Simulation summary

Calculations on an O atom (neighbours Ga at 1.82 Å (which has 5 O), Ga at 1.92 Å (5 O), Ga at 1.98 Å (5 O); 2.2 Å from the defect) at an O vacancy (charge 0; the missing O was bonded to 3 Ga; nearest metals Ga at 1.4 Å, Ga at 1.5 Å, Ga at 2.8 Å, Ga at 3.2 Å and Ga at 3.3 Å) in Ga2O3 in the amorphous state with LAK ΔSCF on r2SCAN geometries (remark: not checked against measurements; a learned potential made the glass) yield an O 1s binding energy relative to the average for oxygen in the defect-free film of 0.40 eV.
With PBEsol ΔSCF on r2SCAN+rVV10 geometries, we obtain for a surface Hf atom (bonded to 3 O and 3 F; 2.7 Å below the adsorbate-free surface's top heavy atom) beside intact adsorbed N2H4 on HfO2 (amorphous, 6.7 surface F per nm²) (0.84 nm⁻² coverage) (remark: its lab check passed, but had no case like this; one small patch, and a learned potential made the glass; the surface is metastable, as it has a lower form; a bond of the surface opens; less sure for a transition metal in a compound) a Hf 4f7/2 binding energy shift relative to the substrate peak of 0.83 eV.
Calculations on Hf(NH3)I4* → Hf(NH2)(HI)I3* on Hf/N-terminated HfN(100) with rev-vdW-DF2 (remark: this method puts whole depositions too far uphill) yield an energy change of the surface reaction, each species adsorbed on its own of 1.33 eV.
Calculations on Ti replacing Y in C-type Y2O3 (Y site surrounded by 6 O atoms averaging 2.28 Å away, m_tot(q = +1) = 0 μB, m_tot(q = 0) = 1 μB) with DFT (r2SCAN) (remark: the host also self-traps holes; such values missed their lab check) yield a free-to-bound emission linewidth at 0 K (hole capture in charge state 0) of 0.60 eV.
Calculations on the etch step HF(g) → F (on 1 Ge) + H (on 1 O) (HF splitting its H-F bond, starting over Ge and O) on clean rutile-type GeO2(110) (1.07 nm² surface cell) with r2SCAN+rVV10 (remark: sensitive to the slab's thickness) yield a vacuum-referenced highest occupied eigenvalue of the slab prior to the step of -8.28 eV, an E_LUMO − E_vac of the slab before reaction of -6.02 eV and a μ_⊥(products adsorbed) − μ_⊥(initial surface) per cell, positive toward the vacuum of 0.05 e Å.
Calculations on the gas-phase abstraction W((CH3)3CN)2(N(CH3)2)2 + CH3 → W(CH3C(CH2)(CH3)N)((CH3)3CN)(N(CH3)2)2 + CH4 with transition-state theory with Eckart tunneling on ωB97M-V//ωB97X-D3(BJ) (remark: not checked against measurements) yield a log₁₀ of the second-order rate constant (cm³ molecule⁻¹ s⁻¹) in the infinite-pressure limit at 100 °C of -19.4, a log₁₀ of the second-order rate constant (cm³ molecule⁻¹ s⁻¹) in the infinite-pressure limit at 200 °C of -18.3, a log₁₀ of the second-order rate constant (cm³ molecule⁻¹ s⁻¹) in the infinite-pressure limit at 300 °C of -17.5 and a log₁₀ of the second-order rate constant (cm³ molecule⁻¹ s⁻¹) in the infinite-pressure limit at 400 °C of -16.9.
Calculations on a Ga atom (bonded to 4 O; 3.89 Å from the defect) at interstitial H (charge +1; as a hydroxyl; nearest metals Ga at 2.3 Å, Zn at 2.4 Å, Ga at 2.4 Å, Ga at 2.6 Å and Zn at 2.7 Å) in amorphous gallium zinc oxide with an atomic Ga:Zn ratio of 1:2 with LAK on r2SCAN geometries (remark: such values missed their lab check; a learned potential made the glass) yield a C_Q(⁷¹Ga) of 15.2 MHz.
With harmonic transition-state theory on r2SCAN+rVV10//rev-vdW-DF2, we obtain for the reaction Hf(CH3)2Cp2* → Hf(CH2)(CH3)Cp2* + H* on Si-terminated HfSi(210) (axes b < c < a) (remark: the same calculation in rev-vdW-DF2 missed its lab check on barriers) a 200 °C forward rate constant, log10(k/s⁻¹) of 3.1, a 300 °C forward rate constant, log10(k/s⁻¹) of 4.8, a 400 °C forward rate constant, log10(k/s⁻¹) of 6.0, a log10 of the reverse rate constant in s⁻¹ at 300 °C, per site at unit coverages of 1.9 and a log10 of the probability of reaction per surface impingement from the gas at 300 °C of -1.4.
With DD-PBE0 on HSE06 geometries, we obtain for Mo on Al's site in alpha-Al2O3 (space group R-3c) (charge +1, spin 1, about C1 symmetry, nucleus: Al with 6 O at 1.85 to 1.98 Å, 3.55 Å from the atom with the most spin, mean of 2 alike) (remark: the isotropic part lacks core polarization) an isotropic hyperfine parameter a for ²⁷Al of 4.86 MHz and an axial part b of the aluminum-27 hyperfine interaction (A∥ = A_iso + 2b) of 0.71 MHz.
Calculations on Sb impurity at the bcc-Mo Σ13(510)[001] STGB (Mo substitutional site, 1.3 Å off the boundary plane, 1 solute/0.76 nm²) with DFT (r2SCAN) (remark: this method missed its lab check) yield a segregation energy ΔE_seg from a bulk Mo substitutional site (negative if bound) of -0.74 eV.
Calculations on the reaction WH2Cp2(g) + 4 H2(g) → W(s) + 5 C2H4(g) with ωB97M(2) with measured sublimation enthalpies (remark: the same calculation in ωB97M-V missed its lab check) yield a reaction enthalpy at 298 K of 0.53 eV.
Calculations on a Ga atom (bonded to 4 O; 3.15 Å from the defect) at an O vacancy holding two H (charge +2; as one H on metal and a hydroxyl; the missing O was bonded to 3 Ga; nearest metals Ga at 1.8 Å, Ga at 2.3 Å, Ga at 2.7 Å, Ga at 3.0 Å and Ga at 3.0 Å) in amorphous indium gallium oxide with an atomic In:Ga ratio of 1:2 with HSE06 on r2SCAN geometries (remark: such values missed their lab check; a learned potential made the glass) yield a C_Q(⁷¹Ga) of -22.1 MHz.
With TASK on r2SCAN+rVV10 geometries, we obtain for a shorted capacitor of tetragonal (P4mm) PbTiO3 (001) between Rh(001) electrodes (16 cation planes thick, ending in TiO2 below and PbO above, fcc Rh strained to fit the film, abrupt single-domain model, polarized toward the top interface) (remark: not checked against measurements) an E_⊥ in the film (normal to the film plane, negative if opposing P) of -0.2 MV/cm.
With r2SCAN on r2SCAN+rVV10 geometries, we obtain for an O atom (in C5H7O2, which has no bond to the surface; bonded to C; accepting 3 H bonds from N; one of 2 alike) of reacted acetylacetone (enol) (split into C5H7O2 (with no bond to the surface) and H (on N)) on AlN(10-10) slab with each top Al terminated by a single NH2 and each top N by a single H (1.08 nm⁻² coverage) (remark: other products may be lower) a Q_Bader of O (ground state) of -1.24 e, a Bader atomic charge q(O) in the core-hole final state, hole charge counted of -0.74 e, an increase in the adsorbate's Bader electron population with the core hole (an overestimate of the charge transfer) of 0.11 and a range of initial-state O 1s core-level shifts among like atoms (max − min) of 0.06 eV.
With DFT (r2SCAN), we obtain for one impact of a neutral 15 eV Ar atom on reconstructed a-SiO2 surface with F (incident along the normal, aimed at a point 0.1 Å from the highest atom, which is F, on a line that passes 0.10 Å from F 0.8 Å above the top and 1.02 Å from Si 0.4 Å below the top, slab at 0 K, at the moment of the greatest force on the projectile) (remark: not checked against measurements; one trajectory, not a mean; a learned potential made the glass) a PE vs. resting slab + distant projectile of 6.39 eV.
With PBEsol on HSE06 geometries, we obtain for Co on Zr's site in monoclinic ZrO2 (space group P21/c) (charge +2, spin 5/2, about C1 symmetry, nucleus: Co with 6 O at 1.73 to 2.18 Å, part of the defect and with the most spin) (remark: a lower, rearranged state exists; the ground state is unsure; another electronic state than HSE06's) a net spin within the atom's Voronoi cell of 2.250 electrons.
Calculations on a Ru atom (bonded to 6 C, and to 4 Ir of the surface) of intact adsorbed RuCp2 on bare (111)-oriented iridium surface (0.98 nm⁻² coverage) with PBEsol ΔSCF on r2SCAN+rVV10 geometries (remark: not checked against measurements; partly dissociated, with a bond stretched by over 18%; at best metastable, as a reacted form is lower; less sure for a transition metal in a compound) yield a core-level Ru 3d5/2 binding-energy shift (relative to Ru bonded to 10 C in gaseous RuCp2, after adding the adsorbate-free surface's work function) of -0.19 eV.
Calculations on a threefold-coordinated Si atom with one dangling bond and three Si neighbours, near the interface between SiO2 and Si(001) (0.7 Å into the Si from interface 2, total charge +1, reaction: Si-H → bare Si + H in a nearby bond) with hybrid DFT (HSE06) (remark: one path at one site in one model; the products have a lower arrangement; this method missed its lab check) yield a reverse barrier of 0.36 eV.
With PW6B95-D3(BJ)//ωB97X-D3(BJ), we obtain for the gas-phase ligand exchange NiCp(NO) + AlCl3 → NiCl(NO) + AlCpCl2 (remark: not checked against measurements; spin-contaminated; one step's saddle wasn't found in DFT) a H(TS) − ΣH(isolated starting reactants) at 298 K for step 1 of 2 on the singlet path of -34.7 kJ/mol.
With ωB97X-D3(BJ), we obtain for the transition structure for formation of BBr2I and AlBrI2 via gas-phase ligand exchange of BBr3 with AlI3 (2-step reaction in the singlet state, step 1) a magnitude of ν_imag of 111 cm⁻¹ and an overall charge on the first reactant's atoms by Hirshfeld (stockholder) partitioning of 0.14 e.
With RPBE//rev-vdW-DF2, we obtain for the reaction Ru(PhEt)(chd)* → Ru(cyclo[C(CH2CH2)CHCHCHCHCH])(chd)* + H* on Ru(10-15) precovered with 5.9 O per nm² (1.69 nm² cell, PhEt: ethylbenzene, chd: 1,3-cyclohexadiene) (remark: the layer rearranges into a higher form than its reference, and a lower one may exist; the search may have missed a lower arrangement of the layer) an energy of the activated complex relative to the reactant in the gas phase of 1.02 eV.
Calculations on the gas-phase abstraction Al(CH3CH(CH3)O)(CH3)2 + CF3 → Al(CH3CH(CH3)O)(CH2)(CH3) + CHF3 with r2SCAN-D4//ωB97X-D3(BJ) (remark: the same calculation in ωB97M-V missed its lab check on activation energies) yield an enthalpy barrier at 298 K with respect to the free reactants on the doublet potential energy surface of 13.4 kJ/mol.
With DFT-PBEsol, we obtain for the band of the Mo-Si stretch of Si bonded to Mo and three Si (mixed with the motion of the slab's own bonds; one mode per cell) at the reacting site after the step Si-H* + Mo(NtBu)2(NMe2)2 → Si-Mo(NtBu)2(NMe2)* + HNMe2 on hydrogen-terminated silicon (100)-(2×1) with one hydrogen atom at each end of every dimer (cell area 1.2 nm²) (remark: not checked against measurements; the product may have lower forms) an out-of-plane IR intensity per cell of 0.0 km/mol.
With LAK on r2SCAN geometries, we obtain for an O atom (bonded to 2 In, 1 Ga and 1 Zn; 3.40 Å from the defect) at an O vacancy (charge 0; the missing O was bonded to 2 In and 2 Zn; nearest metals Zn at 1.4 Å, Zn at 1.5 Å, In at 2.4 Å, In at 2.6 Å and Zn at 3.6 Å) in In-Ga-Zn oxide (amorphous, 3:1:1 metal atomic ratio) (remark: such values missed their lab check; a learned potential made the glass) a ¹⁷O C_Q of 2.90 MHz.